DFT results

(20$\bar{2}$5)[1$\bar{2}$10] symmetrical tilt boundary in hexagonal close-packed zirconium by LAK + Landauer transport (remark: the same calculation in r2SCAN missed its lab check; may depend on the cell's size) → resistance–area product (RA) 1.68 fΩ m², ⟨R⟩, average electron reflection probability 47.2 %, conductance per area from the Landauer formula 0.2808 ×10¹⁵ S/m²
Σ29 (520)[001] symmetric tilt grain boundary in fcc Ir by LAK + Landauer transport (remark: the same calculation in r2SCAN missed its lab check) → resistance–area product (RA) 0.747 fΩ m², ⟨R⟩, average electron reflection probability 60.1 %, conductance per area from the Landauer formula 0.8049 ×10¹⁵ S/m²
Σ19 (331)[1-10] symmetric tilt grain boundary in fcc Rh by r2SCAN + Landauer transport (remark: this method missed its lab check) → resistance–area product (RA) 0.447 fΩ m², ⟨R⟩, average electron reflection probability 50.6 %, conductance per area from the Landauer formula 1.130 ×10¹⁵ S/m²
CsCl-type NiAl(110) / Si-terminated fluorite CoSi2(111) junction, listed from the bottom up, strained by up to 2.8%, each crystal's close-packed rows turned from the last one's by 9° by LAK + Landauer transport (remark: the same calculation in r2SCAN missed its lab check on sharp joins of pure metals; an idealized interface) → resistance–area product (RA) 2.76 fΩ m², average reflection probability for electrons incident from the lower NiAl 74.5 %, R̄ for electrons incident from the upper CoSi$_2$ 68.8 %, conductance per area from the Landauer formula 0.2602 ×10¹⁵ S/m²
7.5 Cl atoms per nm² between two MnP-type PtSi(010) crystals, stacking from bottom to top, close-packed rows parallel by PBEsol + Landauer transport (remark: the same calculation in r2SCAN missed its lab check on sharp joins of pure metals; an idealized interface; a lower structure may exist) → resistance–area product (RA) 11.2 fΩ m², ⟨R⟩, average electron reflection probability 82.9 %, conductance per area from the Landauer formula 0.07411 ×10¹⁵ S/m²
fcc-Cu(111)/Si/fcc-Cu(111) with an interfacial Si areal density of 12 nm⁻², layers listed bottom-up, with close-packed rows aligned and the two leads in twin orientation by PBEsol + Landauer transport (remark: the same calculation in r2SCAN missed its lab check on sharp joins of pure metals; an idealized interface; a lower structure may exist) → resistance–area product (RA) 0.388 fΩ m², ⟨R⟩, average electron reflection probability 30.2 %, conductance per area from the Landauer formula 0.7781 ×10¹⁵ S/m²
the hcp Ru(0001) / Al-terminated θ-CuAl2(110) junction, listed from the bottom up, matched at 3:1 surface cells, strained by up to 2.3%, close-packed rows parallel by r2SCAN + Landauer transport (remark: this method missed its lab check on sharp joins of pure metals; an idealized interface) → resistance–area product (RA) 1.81 fΩ m², average reflection probability R for electrons incident from the lower Ru side 77.4 %, R̄ for electrons incident from the upper CuAl$_2$ 58.3 %, conductance per area from the Landauer formula 0.3758 ×10¹⁵ S/m²
fcc Cu(111) / Y-terminated CrB-type YSi(010) junction, bottom-to-top order, commensurate at 6:2 surface unit cells, ≤1.1% strain, close-packed directions aligned by LAK + Landauer transport (remark: the same calculation in r2SCAN missed its lab check on sharp joins of pure metals; an idealized interface) → resistance–area product (RA) 3.47 fΩ m², average reflection probability R for electrons incident from the lower Cu side 84.3 %, R̄ for electrons incident from the upper YSi 37.4 %, conductance per area from the Landauer formula 0.1751 ×10¹⁵ S/m²
(43$\bar{7}$3) boundary between twin-related grains of close-packed hexagonal Ru by PBEsol + Landauer transport (remark: the same calculation in r2SCAN missed its lab check; a lower structure may exist) → resistance–area product (RA) 0.650 fΩ m², ⟨R⟩, average electron reflection probability 50.0 %, conductance per area from the Landauer formula 0.7693 ×10¹⁵ S/m²
rock-salt TiC(001) / bcc W(110) junction, layers listed bottom to top, 5:7 commensurate supercell, up to 1.8% strain, close-packed directions misaligned by 9° between successive crystals by r2SCAN + Landauer transport (remark: this method missed its lab check on sharp joins of pure metals; an idealized interface) → resistance–area product (RA) 7.64 fΩ m², average reflection probability for electrons incident from the lower TiC 66.0 %, electron reflection coefficient R (mean), top W side incidence 87.9 %, conductance per area from the Landauer formula 0.1008 ×10¹⁵ S/m²
MoP (41$\bar{5}$3) twin boundary (WC type) by LAK + Landauer transport (remark: the same calculation in r2SCAN missed its lab check on pure metals' clean boundaries) → resistance–area product (RA) 2.55 fΩ m², ⟨R⟩, average electron reflection probability 61.9 %, conductance per area from the Landauer formula 0.2426 ×10¹⁵ S/m²
the C11b WSi2(110) / 7.1 C atoms per nm² / C11b WSi2(110) junction, listed from the bottom up, close-packed rows parallel by LAK + Landauer transport (remark: the same calculation in r2SCAN missed its lab check on sharp joins of pure metals; an idealized interface; sensitive to the cell, as the crystal has few channels; a lower structure may exist) → resistance–area product (RA) 7.27 fΩ m², ⟨R⟩, average electron reflection probability 48.4 %, conductance per area from the Landauer formula 0.06658 ×10¹⁵ S/m²
Σ89 (994)[1-10] symmetric tilt grain boundary in bcc W by LAK + Landauer transport (remark: the same calculation in r2SCAN missed its lab check) → resistance–area product (RA) 1.60 fΩ m², ⟨R⟩, average electron reflection probability 53.5 %, conductance per area from the Landauer formula 0.3356 ×10¹⁵ S/m²
Σ73 (981)[-111] symmetric tilt grain boundary in fcc Al by r2SCAN + Landauer transport (remark: this method missed its lab check; a lower structure may exist; may depend on the cell's size) → resistance–area product (RA) 0.230 fΩ m², ⟨R⟩, average electron reflection probability 23.9 %, conductance per area from the Landauer formula 1.041 ×10¹⁵ S/m²
the hcp Ru(0001) / 3.1 O atoms per nm² / CsCl-type RuAl(110) junction, listed from the bottom up, matched at 15:8 surface cells, strained by up to 2%, close-packed rows parallel by LAK + Landauer transport (remark: the same calculation in r2SCAN missed its lab check on sharp joins of pure metals; an idealized interface) → resistance–area product (RA) 1.41 fΩ m², average reflection probability R for electrons incident from the lower Ru side 71.3 %, R̄ for electrons incident from the upper RuAl 64.3 %, conductance per area from the Landauer formula 0.4795 ×10¹⁵ S/m²
the Σ5 (790)/(11 -3 0)[001] asymmetric tilt grain boundary in bcc Ta by r2SCAN + Landauer transport (remark: this method missed its lab check) → resistance–area product (RA) 0.792 fΩ m², 1 − T̄ for electrons incident from the (790) grain (T̄ = mean transmission probability) 57.5 %, 1 − T̄ for electrons incident from the (11 $\bar{3}$ 0) grain (T̄ = mean transmission probability) 58.6 %, conductance per area from the Landauer formula 0.7325 ×10¹⁵ S/m²
the bcc Mo(110) / 15 atomic planes of N-terminated rock-salt TiN(111) / bcc Mo(110) junction, listed from the bottom up, matched at 10:9:10 surface cells, strained by up to 0.9%, close-packed rows parallel by LAK + Landauer transport (remark: the same calculation in r2SCAN missed its lab check on sharp joins of pure metals; an idealized interface) → resistance–area product (RA) 2.32 fΩ m², ⟨R⟩, average electron reflection probability 71.9 %, conductance per area from the Landauer formula 0.3102 ×10¹⁵ S/m²
asymmetric 46.4° grain boundary (12 -11 5)/(16 -3 -5) (Σ29) in bcc Mo by r2SCAN + Landauer transport (remark: this method missed its lab check) → resistance–area product (RA) 0.968 fΩ m², 1 − T̄ for electrons incident from the (12 $\bar{1}$1 5) grain (T̄ = mean transmission probability) 53.1 %, 1 − T̄ for electrons incident from the (16 $\bar{3}$ $\bar{5}$) grain (T̄ = mean transmission probability) 54.5 %, conductance per area from the Landauer formula 0.5560 ×10¹⁵ S/m²
asymmetric 48.2° grain boundary (5 -7 1)/(-1 -1 1) (Σ15) in fluorite PtAl2 by PBEsol + Landauer transport (remark: the same calculation in r2SCAN missed its lab check on pure metals' clean boundaries; a form of nearly equal energy has another resistance) → resistance–area product (RA) 0.987 fΩ m², 1 − T̄ for electrons incident from the (5 $\bar{7}$ 1) grain (T̄ = mean transmission probability) 46.8 %, 1 − T̄ for electrons incident from the ($\bar{1}$ $\bar{1}$ 1) grain (T̄ = mean transmission probability) 48.1 %, conductance per area from the Landauer formula 0.4809 ×10¹⁵ S/m²
hcp Ru(0001) / Nb-terminated A15 Nb3Al(001) junction, layers listed bottom to top, 17:4 commensurate supercell, up to 1.6% strain, close-packed directions misaligned by 7° between successive crystals by r2SCAN + Landauer transport (remark: this method missed its lab check on sharp joins of pure metals; an idealized interface; may not be converged; it has moments that may be an artifact) → resistance–area product (RA) 1.61 fΩ m², average reflection probability R for electrons incident from the lower Ru side 76.9 %, R̄ for electrons incident from the upper Nb$_3$Al 48.7 %, conductance per area from the Landauer formula 0.3896 ×10¹⁵ S/m²
asymmetric 90° grain boundary (0 0 -1)/(2 -1 0) in D022 Al3Ti by r2SCAN + Landauer transport (remark: this method missed its lab check on pure metals' clean boundaries) → resistance–area product (RA) 3.06 fΩ m², 1 − T̄ for electrons incident from the (0 0 $\bar{1}$) grain (T̄ = mean transmission probability) 59.8 %, 1 − T̄ for electrons incident from the (2 $\bar{1}$ 0) grain (T̄ = mean transmission probability) 62.1 %, conductance per area from the Landauer formula 0.1990 ×10¹⁵ S/m²
the Σ5 (210)[001] symmetric tilt grain boundary in C11b MoSi2 by r2SCAN + Landauer transport (remark: this method missed its lab check on pure metals' clean boundaries; sensitive to the cell, as the crystal has few channels) → resistance–area product (RA) 7.11 fΩ m², ⟨R⟩, average electron reflection probability 44.5 %, conductance per area from the Landauer formula 0.06254 ×10¹⁵ S/m²
Σ17(410)[001] symmetric tilt interface in a bicrystal of fcc Au by PBEsol + spin-orbit coupling + Landauer transport (remark: the same calculation in r2SCAN missed its lab check) → resistance–area product (RA) 0.241 fΩ m², ⟨R⟩, average electron reflection probability 17.5 %, conductance per area from the Landauer formula 0.7279 ×10¹⁵ S/m²
D023 Al3Zr(114) / 7 atomic planes of Ta-terminated rock-salt TaN(111) / D023 Al3Zr(114) junction, written from the bottom layer up, lattice-matched with 1:7:1 surface cells, strains up to 3.5%, close-packed rows misoriented by 26° at the lower interface and 26° at the upper, upper lead in the same crystal orientation as the lower by r2SCAN + Landauer transport (remark: this method missed its lab check on sharp joins of pure metals; an idealized interface) → resistance–area product (RA) 3.62 fΩ m², ⟨R⟩, average electron reflection probability 58.7 %, conductance per area from the Landauer formula 0.1620 ×10¹⁵ S/m²
Σ51 (117)[1-10] symmetric tilt grain boundary in CsCl-type IrAl by PBEsol + Landauer transport (remark: the same calculation in r2SCAN missed its lab check on pure metals' clean boundaries) → resistance–area product (RA) 4.74 fΩ m², ⟨R⟩, average electron reflection probability 61.5 %, conductance per area from the Landauer formula 0.1297 ×10¹⁵ S/m²
(114)[1-10] symmetric tilt grain boundary in θ-CuAl2 by r2SCAN + Landauer transport (remark: this method missed its lab check on pure metals' clean boundaries; may include another fault beside the boundary) → resistance–area product (RA) 1.05 fΩ m², ⟨R⟩, average electron reflection probability 52.7 %, conductance per area from the Landauer formula 0.5037 ×10¹⁵ S/m²
fcc Cu(111) leads across roughly 10 Å of liquid-quenched TaN, lowest in energy of 3 small cells sampled, bottom-to-top listing, close-packed rows in parallel, both electrodes aligned by LAK + Landauer transport (remark: the same calculation in r2SCAN missed its lab check on sharp joins of pure metals; a learned potential made the glass) → resistance–area product (RA) 3.36 fΩ m², ⟨R⟩, average electron reflection probability 78.9 %, conductance per area from the Landauer formula 0.2349 ×10¹⁵ S/m²
the L12 Al3Sc(111) / 8.1 Cl atoms per nm² / L12 Al3Sc(111) junction, listed from the bottom up, close-packed rows parallel, the two leads twinned by LAK + Landauer transport (remark: the same calculation in r2SCAN missed its lab check on sharp joins of pure metals; an idealized interface; a lower structure may exist) → resistance–area product (RA) 20.8 fΩ m², ⟨R⟩, average electron reflection probability 91.8 %, conductance per area from the Landauer formula 0.04415 ×10¹⁵ S/m²
Mo(110)/RhSi(001) (bcc/B20) heterostructure, layers listed bottom to top, 6:2 commensurate supercell, up to 2.5% strain, close-packed directions misaligned by 13° between successive crystals by PBEsol + Landauer transport (remark: the same calculation in r2SCAN missed its lab check on sharp joins of pure metals; an idealized interface; sensitive to the cell, as the crystal has few channels) → resistance–area product (RA) 16.1 fΩ m², average reflection probability R for electrons incident from the lower Mo side 96.1 %, R̄ for electrons incident from the upper RhSi 52.5 %, conductance per area from the Landauer formula 0.04618 ×10¹⁵ S/m²
bcc Mo(110) / δ-Ni2Si(010) junction, layers listed bottom to top, 9:2 commensurate supercell, up to 2.4% strain, close-packed directions misaligned by 6° between successive crystals by LAK + Landauer transport (remark: the same calculation in r2SCAN missed its lab check on sharp joins of pure metals; an idealized interface) → resistance–area product (RA) 1.96 fΩ m², average reflection probability R for electrons incident from the lower Mo side 70.5 %, R̄ for electrons incident from the upper Ni$_2$Si 53.8 %, conductance per area from the Landauer formula 0.3172 ×10¹⁵ S/m²
fcc Ir(111) / one sheet of 2H-MoS2 / fcc Ir(111) junction, listed from the bottom up, matched at 4:3:4 surface cells, strained by up to 0.7%, each crystal's close-packed rows turned from the last one's by 30° then 30°, the two leads aligned, taking the sheet's zigzag rows by PBEsol + Landauer transport (remark: the same calculation in r2SCAN missed its lab check on sharp joins of pure metals; an idealized interface) → resistance–area product (RA) 1.80 fΩ m², ⟨R⟩, average electron reflection probability 77.2 %, conductance per area from the Landauer formula 0.4296 ×10¹⁵ S/m²
the bcc W(110) / about 10 Å of melt-quenched TaN / bcc W(110) junction, mean of 3 small samples, listed from the bottom up, close-packed rows parallel by r2SCAN + Landauer transport (remark: this method missed its lab check on sharp joins of pure metals; a learned potential made the glass) → resistance–area product (RA) 5.06 fΩ m²